Simulation summary

| formula | space group | case | theory | remark | work function φ [eV] |
|---|---|---|---|---|---|
| (010)-oriented CaPtSi surface | Pnma | 8.7 Å thick layer | HSE12 | - | 3.50 |
| TaPtSe3Te | Cm | two-dimensional crystal, 3-layer | r²SCAN+D3(BJ) | doubtful | 4.37 |
| Hf2VS4Te2 | - | neutral V-on-Te antisite in a sheet, 27-atom cell | r²SCAN | doubtful | 5.11 |
| RhNi3 | - | slab cut parallel to the (100) plane, ~8 Å thick ({0001} of the parent hexagonal lattice), outermost Ni replaced by Co | HSE06 | - | 4.63 |
| (111)-oriented Rb2NbCl6 surface | Fm-3m | 17.2 Å thick layer | GGA-PBEsol | - | 3.95 |
| (110)-oriented RuIrO4 surface | I41md | 8.9 Å thick layer | LDA | - | 5.95 |
| (101)-oriented MgPt5Zn4 surface | P4/mmm | 8.5 Å thick layer | r²SCAN+SOC | - | 4.30 |
| (10-10)-oriented Sr2Zn6Ga3 surface | P-62m | 20.0 Å thick layer | GGA-PBEsol | - | 3.26 |
| (11-20)-oriented Ti4GaSn surface | P-6m2 | 9.2 Å thick layer | r²SCAN | - | 4.42 |
| Pt2NiCu5 | R3m | (11-20) surface, 5.3 Å film | optB88-vdW | - | 4.79 |
| CaNbIr2Al | I-4m2 | (100) surface, 4.1 Å film | LDA | - | 3.50 |
| Au5Ag4Ge | P4/mmm | (101) surface, 8.6 Å film | r²SCAN+SOC | - | 4.58 |
| Mg2Si | Pnma | (010) surface, 8.3 Å film | r²SCAN | doubtful | 3.73 |
| CoNi2 | - | slab cut parallel to the (0001) plane, ≈12-Å-thick layer, film plane {111} in the underlying cubic frame, outermost Ni exchanged for Pt | BLYP | - | 5.08 |
| (10-10)-oriented Y3NiGa3Sn2 surface | P-62m | 6.2 Å thick layer | HSE03 | doubtful | 3.61 |
| (0001)-oriented Mg4IrCu2 surface | R-3m | 14.1 Å thick layer | GGA-PBEsol | - | 3.40 |